Computed values

When ordered KLiHf$_{0.5}$Ti$_{0.5}$N$_{2}$ (I-42m) is calculated with PBEsol (remark: doubtful: it includes the strain energy of another functional's geometry), the mixing enthalpy with respect to P-4m2 KLiTiN$_{2}$ and P-4m2 KLiHfN$_{2}$ is 5.778 meV per atom.